DFT results

| Formula | Space group | System | Functional | Result |
|---|---|---|---|---|
| CuPdSr2 | R3m | (11-20) biaxial strain, ε = -1% | mBEEF | density of states within about 0.2 eV of the Fermi energy 0.656 states/eV per atom; average Fermi velocity 4.821 10⁵ m/s |
| ordered Sn0.25Ge0.75 | Cmcm | - | r2SCAN | density of states within about 0.2 eV of the Fermi energy 0.022 states/eV per atom |
| Al3Co4Ti | I4/mmm | - | AM05 | density of states within about 0.2 eV of the Fermi energy 0.707 states/eV per atom; spin polarization ratio near the Fermi energy 29.86 %; maximum spin magnetic moment on a single atom 0.207 μ_B |
| TaTi3Si2Ge2 | Pmmm | - | LDA | density of states within about 0.2 eV of the Fermi energy 0.619 states/eV per atom |